Simulation summary

Hf on Al's site next to Hf on Al's site in alpha-Al2O3 in R-3c (charge +1, spin 1/2, about D3 symmetry, nucleus: O with 3 Al at 1.85 to 2.00 Å and 1 Hf at 2.01 Å, 2.01 Å from the atom with the most spin, mean of 6 alike) was studied in PBEsol on HSE06 geometries (remark: the sign means little, as η is near 1), where its ¹⁷O CQ equals 2.29 MHz.